Computed values

Bi2InSbTe6, 2D slab, both in-plane lattice constants changed by +1.5%
functional: PBE
mean distance to the nearest neighbour: 3.051 Å
height between the outermost atoms: 7.333 Å
shortest distance from Sb to its first shell of neighbours: 2.973 Å
longest distance from Sb to its first shell of neighbours: 3.263 Å

ZrTiSe4, 2D slab, both in-plane lattice constants changed by +0.5%
functional: PBEsol
mean distance to the nearest neighbour: 2.578 Å
height between the outermost atoms: 3.165 Å
shortest distance from Ti to its first shell of neighbours: 2.562 Å
longest distance from Ti to its first shell of neighbours: 2.564 Å

Sn4SeS3 in Pm-3m, using the Cd4SeS3 cell parameters
functional: PBEsol
mean distance to the nearest neighbour: 2.725 Å
mean distance from the Sn site to its 6 nearest neighbours: 2.725 Å

Mn4SiGe3 in R3, under biaxial strain of +3% in the (11-20) plane, other dimensions fixed
functional: PBE
mean distance to the nearest neighbour: 2.428 Å
shortest distance from Ge to its first shell of neighbours: 2.427 Å
longest distance from Ge to its first shell of neighbours: 3.025 Å

SnSiGe2O8 in P2/m, +1.12% [001]/[010] shear strain
functional: PBE
mean distance to the nearest neighbour: 1.881 Å
shortest distance from Sn to its first shell of neighbours: 2.011 Å
longest distance from Sn to its first shell of neighbours: 2.115 Å

TiSiO4 in I-4, under biaxial strain of +1% in the (110) plane, other dimensions fixed
functional: PBE
mean distance to the nearest neighbour: 1.673 Å
shortest distance from Ti to its first shell of neighbours: 1.823 Å
longest distance from Ti to its first shell of neighbours: 1.823 Å

TiO2 in P42/mnm, using the SnO2 cell parameters
functional: LDA
mean distance to the nearest neighbour: 2.046 Å
mean distance from the Ti site to its 6 nearest neighbours: 2.054 Å

Ge2SbScSe5, sheet, -2% biaxial strain in its plane
functional: PBEsol
mean distance to the nearest neighbour: 2.707 Å
height between the outermost atoms: 13.21 Å
shortest distance from Se to its first shell of neighbours: 2.586 Å
longest distance from Se to its first shell of neighbours: 2.963 Å

AgLi2CuS2 in P-6m2, on the lattice of NaLi2CuS2
functional: PBEsol
mean distance to the nearest neighbour: 2.558 Å
mean distance from the Ag site to its 3 nearest neighbours: 2.420 Å

Ga2PSb in P-4m2, under biaxial strain of +1.5% in the (001) plane, other dimensions fixed
functional: PBEsol
mean distance to the nearest neighbour: 2.484 Å
shortest distance from Sb to its first shell of neighbours: 2.615 Å
longest distance from Sb to its first shell of neighbours: 2.615 Å

TaS2, 2D slab, both in-plane lattice constants changed by -2.4%
functional: PBEsol
mean distance to the nearest neighbour: 2.442 Å
height between the outermost atoms: 3.169 Å
shortest distance from S to its first shell of neighbours: 2.442 Å
longest distance from S to its first shell of neighbours: 2.442 Å

Sb2Se2Te in R3m, using the Ga2Se2Te cell parameters
functional: PBE+D3(BJ)
mean distance to the nearest neighbour: 2.804 Å
mean distance from the Sb site to its 6 nearest neighbours: 2.827 Å

NbSeS, 2D slab
functional: PBEsol
mean distance to the nearest neighbour: 2.499 Å
height between the outermost atoms: 3.221 Å
lattice constant a: 3.360 Å
mean distance from the Nb site to its 6 nearest neighbours: 2.523 Å

In3AsSb2 in Imm2, +1.5% uniaxial deformation along [100], cell otherwise fixed
functional: PBE
mean distance to the nearest neighbour: 2.762 Å
shortest distance from In to its first shell of neighbours: 2.693 Å
longest distance from In to its first shell of neighbours: 2.883 Å

KCdSb in P4/nmm, +1.5% uniaxial strain along [110], other dimensions held
functional: r2SCAN
mean distance to the nearest neighbour: 3.183 Å
shortest distance from Sb to its first shell of neighbours: 2.984 Å
longest distance from Sb to its first shell of neighbours: 2.984 Å

YSc5N6 in Pmmm, under biaxial strain of -3% in the (001) plane, other dimensions fixed
functional: r2SCAN
mean distance to the nearest neighbour: 2.218 Å
shortest distance from N to its first shell of neighbours: 2.204 Å
longest distance from N to its first shell of neighbours: 2.338 Å

RuNiAl2 in Cmmm, +3% uniaxial strain along [100], other dimensions held
functional: PBEsol
mean distance to the nearest neighbour: 2.533 Å
shortest distance from Ni to its first shell of neighbours: 2.534 Å
longest distance from Ni to its first shell of neighbours: 3.025 Å

HfCoGa5 in P4/mmm, using the YCoGa5 cell parameters
functional: PBE
mean distance to the nearest neighbour: 2.635 Å
mean distance from the Hf site to its 12 nearest neighbours: 2.976 Å

YAlO3 in R-3c, +1.5% uniaxial strain along [0001], other dimensions held
functional: PBEsol
mean distance to the nearest neighbour: 1.963 Å
shortest distance from Y to its first shell of neighbours: 2.230 Å
longest distance from Y to its first shell of neighbours: 2.230 Å

Mg3Al2N4 in C2/c, +3% uniaxial deformation along [001], cell otherwise fixed
functional: PBE
mean distance to the nearest neighbour: 2.008 Å
shortest distance from Al to its first shell of neighbours: 1.902 Å
longest distance from Al to its first shell of neighbours: 1.954 Å

In2AlBN4 in Cm, using the Ga2AlBN4 cell parameters
functional: PBEsol
mean distance to the nearest neighbour: 1.717 Å
mean distance from the In site to its 4 nearest neighbours: 2.019 Å

Mg4S2SeTe in P3m1, under biaxial strain of -4.5% in the (0001) plane, other dimensions fixed
functional: PBE
mean distance to the nearest neighbour: 2.462 Å
shortest distance from Te to its first shell of neighbours: 2.657 Å
longest distance from Te to its first shell of neighbours: 2.727 Å

MoSSe, sheet
functional: LDA
mean distance to the nearest neighbour: 2.431 Å
height between the outermost atoms: 3.326 Å
lattice constant a: 3.131 Å
mean distance from the Mo site to its 6 nearest neighbours: 2.458 Å

TiTe2, 2D slab
functional: PBE
mean distance to the nearest neighbour: 2.781 Å
height between the outermost atoms: 3.491 Å
lattice constant a: 3.750 Å
mean distance from the Te site to its 3 nearest neighbours: 2.781 Å